Task: estimate the LDA result for an atomically thin sheet of Bi2SeTe2 (remark: without LO-TO splitting).
Answer: highest-frequency Γ mode without LO–TO splitting 161 cm-1

Task: estimate the PBE result for bcc Cr (remark: doubtful).
Answer: C44 100.8 GPa, ν (Hill average) 0.291, longitudinal sound speed in the polycrystalline material 7.567 km/s, vt (polycrystal) 4.107 km/s and ΘD (elastic) 604.1 K
Experimentally, Cr (Im-3m) has a C44 of 101 GPa (bcc, single crystal, 298 K), a Poisson's ratio of 0.21 (bcc), a longitudinal speed of sound of 6.6 km/s (ultrasonic), a transverse speed of sound of 3.992 km/s (298 K, quasi-isotropic) and a Debye temperature of 610 K.

Q: What does PBE give for Nb3TiN4 in P-6m2 (same cell size and shape as Nb3VN4)?
A: The near-Fermi-level density of states (DOS, window half-width ≈ 0.2 eV) is 0.334 states/eV per atom.

Q: What does PBEsol give for an atomically thin sheet of In5GaTe2Se4 (strained -1.5% along both in-plane axes)?
A: The effective mass of electrons is 0.17 m₀.